When ordered Cd0.5Hg0.5S0.5Se0.5 (11-20) (space group P3m1) (8.5 Å film) is calculated with HSE06, the electron affinity is 4.2 eV.

We ran r²SCAN on IrRh2In3 (space group Cmmm) and found that its lattice constant a is 4.422 Å, its lattice constant b is 13.25 Å, its lattice constant c is 6.780 Å, its density is 12.42 g/cm³, its mean distance to the nearest neighbour is 2.777 Å and its shortest distance between two atoms is 2.768 Å.

When a Sb_Se center in InBa3Se4Br (space group Fmmm) (1 in 16) is calculated with r²SCAN, the net spin moment of the cell is 1 μB and the largest spin moment on one atom is 0.298 μB.

When a neutral Mo vacancy in Mo3Ru (space group Pm-3n) (32-atom cell) is calculated with r²SCAN, the density of states within about 0.4 eV of the Fermi level is 0.981 states/eV per atom.

When Cu9Ag (100) (space group Cmmm) (3.6 Å film) is calculated with HSE06, the work function is 4.5 eV.

We ran PBEsol on CuPt2Co4 (11-20) (space group R-3m) (5.2 Å film) and found that its surface energy is 2.3 J/m².

We ran r²SCAN on a Si_Ga center in GaCu2AuTe4 (space group I-42m) (1 in 4) and found that its substitution energy is 0.7 eV.

When a neutral V_Ge center (site 3 of 4) in ordered Ge0.6Si0.4 (space group I-4m2) (30-atom cell, Ge-rich) is calculated with SevenNet-0 (machine-learned potential), the formation energy is 1.6 eV.

We ran PBEsol on PbCuHo (11-20) (space group P6_3mc) (4.6 Å film) and found that its mean distance to the nearest neighbour is 2.737 Å, its distance between the film's outermost nuclei is 2.904 Å and its shortest distance between two atoms is 2.696 Å.

When NbW2TiO8 (space group Cmm2) is calculated with PBEsol, the formation energy is -2.4 eV per atom.

We ran r²SCAN on AgAu4Nb (110) (space group P4/mmm) (4.1 Å film) and found that its surface energy is 1.3 J/m².

When a neutral V_Ga center (4-fold site) in Ga5ZnO8 (space group I-4m2) (28-atom cell) is calculated with SOGGA, the density of states within about 0.4 eV of the Fermi level is 0.325 states/eV per atom.